Calculated properties

r2SCAN+rVV10 predicts that ilmenite TiSnO3 has a peak separation of the ¹¹⁹Sn quadrupole doublet of 1.71 mm/s.

r2SCAN+rVV10 predicts that Sn3OsWO4 (R3m) has a peak separation of the ¹¹⁹Sn quadrupole doublet of 5.57 mm/s.

r2SCAN+rVV10 predicts that KEuSnF6 (P-6) has a peak separation of the ¹¹⁹Sn quadrupole doublet of 0.20 mm/s.

r2SCAN+rVV10 gives SnOF2 (C2/c) a peak separation of the ¹¹⁹Sn quadrupole doublet of 2.78 mm/s.

r2SCAN+rVV10 predicts that Gd2SnS4 (I-42d) has a peak separation of the ¹¹⁹Sn quadrupole doublet of 0.63 mm/s.

r2SCAN+rVV10 predicts that CaEuSnCl6 (P312) has a peak separation of the ¹¹⁹Sn quadrupole doublet of 0.29 mm/s.

r2SCAN+rVV10 predicts that Gd2SnO2Cl4 (P4mm) has a peak separation of the ¹¹⁹Sn quadrupole doublet of 1.74 mm/s.

r2SCAN+rVV10 gives Sn3IrPO4 (R3) a peak separation of the ¹¹⁹Sn quadrupole doublet of 5.44 mm/s.

r2SCAN+rVV10 gives Gd2SnS2Br4 (P-3m1) a peak separation of the ¹¹⁹Sn quadrupole doublet of 0.27 mm/s.